First-principles data

Formula & Space group & Case & Method & Remark & Result \\
\hline
substitutional C_O in the a-SiO$_2$-based stack between TiN(001) electrodes, O excess 1.7 nm⁻² & - & distance to the outermost electrode plane 2.7 Å, interface 1, neighbours: 2 Si, 1 Ti, sheet density 8.6×10¹³ cm⁻² & PBEsol & one site in one model; the defect moves or rebonds away from this site; includes another atom's leaving its site & Bader electron transfer from the defect to the electrode -0.90; net Bader charge of the C atom -2.66 e \\
amorphous Al2O3 with 7.2 OH per nm² & - & surface Al atom (bonded to 4 O, and to O of the adsorbate; 1.8 Å below the adsorbate-free surface's top heavy atom) beside reacted CF3COOH (split into C2F3O2 (on Al) and H (on O)), coverage 0.90 per nm² & HSE06 ΔSCF on r2SCAN+rVV10 geometries & its lab check passed, but had no case like this; one small patch, and a learned potential made the glass; the surface is metastable, as it has a lower form; its calibration, in a metal, may not carry over; other products may be lower & BE(Al 2p3/2) relative to E$_{vac}$ of the surface prior to adsorption (single-line experimental calibration) 79.67 eV \\
AlNi & Pm-3m, no. 221 & Ga-on-Ni substitution (Ga$_\text{Ni}$) & PBEsol + defect scattering theory & not checked against measurements & residual resistivity increase per at.% of defects, dilute limit 2.45 μΩ cm per at.% \\
a-HfO$_2$ (6.7 OH/nm²) & - & reaction [C4H9S]* + HfCp(NMe2)3 → NMe2* + [C4H9S]Hf(C5H5)(NMe2)2 (HfCp(NMe2)3 = (cyclopentadienyl)tris(dimethylamido)hafnium) at a full inhibitor layer of butanethiol (bound by BuSH + OH* → C4H9S* + H2O; 3.3 per nm²), less one molecule per cell,, 1.19 nm² surface unit cell & optB88-vdW//r2SCAN+rVV10 & not checked against measurements; from a constrained structure, not a true saddle; one patch of a glass that a learned potential made; the constraint may raise the top; the products lie above the transition state & saddle-point energy relative to the isolated reactants 0.37 eV \\
otherwise clean Si$_{0.5}$Ge$_{0.5}$(001)-(2×1) coherently strained to Si (−2.0% strain) & - & reaction SiH2Cl* → SiHCl* + H* (decomposition of an adsorbed fragment; the group's H moves to a surface Si atom that is two bonds from its site, and its Si atom bonds to a surface Ge atom that is two bonds from its site) at the two atoms of one dimer (Si-SiH2Cl and Si-Cl), surface cell area 2.36 nm² & RPBE//r2SCAN+rVV10 & not checked against measurements; a state with two lone dangling bonds may have a lower, spin-polarized form; one random arrangement of the alloy & reaction energy (negative = exothermic) 0.03 eV \\
reaction of adsorbed WBr with adsorbed H to give adsorbed W and adsorbed HBr on the (110) surface of tungsten & - & - & optB88-vdW//rev-vdW-DF2 & this method puts whole depositions too far uphill & energy of reaction with all species adsorbed separately 2.32 eV \\
the gas-phase dissociative ionization e⁻ + Ir(NH2) → Ir + NH2⁺ + 2 e⁻ & - & - & ωB97M-V//ωB97X-D3(BJ) & not checked against measurements & thermochemical threshold at 0 K 14.22 eV \\
wurtzite Al0.75Sc0.25N with Ga on 16.7% of the cation sites & - & stress-free, one quasi-random Al28Sc12Ga8N48 cell, single domain & r2SCAN+rVV10 & not checked against measurements & piezoelectric stress coefficient e$_{33}$ 2.02 C m⁻²; piezoelectric stress coefficient e$_{31}$ -0.67 C m⁻²; piezoelectric stress coefficient e$_{15}$ -0.28 C m⁻²; piezoelectric stress constant e$_{31}$,f of a clamped thin film -1.66 C m⁻² \\
polar o-ZrO$_2$ co-doped on the cation sublattice with Sc (3.12%) and Nb (3.12%) & - & at zero stress, single quasirandom Zr$_{30}$ScNbO$_{64}$ supercell without domain walls, tensor axes: 1 long axis, 3 along P (P = 0 in fluorite) & LDA & not checked against measurements & piezoelectric charge constant d33 -3.4 pm/V; piezoelectric charge constant d31 -1.0 pm/V; piezoelectric charge constant d32 -2.9 pm/V; piezoelectric charge constant d15 -2.2 pm/V; piezoelectric charge constant d24 9.1 pm/V; thin-film piezoelectric coefficient d33,f along c, substrate-clamped -4.73 pm/V \\
gas-phase dissociative electron attachment e⁻ + SiCl3(OPh) → SiCl2(OPh) + Cl⁻ & - & - & PBE0-D3(BJ)//ωB97X-D3(BJ) & not checked against measurements & thermochemical threshold at 0 K 1.17 eV \\
transition state of the gas-phase oxygen transfer Ru(chd)(CO)2 + N2O → RuO(chd)(CO)2 + N2 & - & singlet path; chd: 1,3-cyclohexadiene & ωB97X-D3(BJ) & - & absolute value of the imaginary frequency 846 cm⁻¹; sum of Hirshfeld charges on the atoms of the first reactant 0.08 e \\
bare Pt(111) & - & one impact of a neutral 14.3 eV Xe atom, incident at 45° from the normal, on a line that passes 1.71 Å from Pt at the top and 0.47 Å from Pt at the top, slab at 0 K, depths below the host's highest atom, negative above it & r2SCAN molecular dynamics & one trajectory, not a mean & projectile depth d(t = 245.1 fs) -4.64 angstrom \\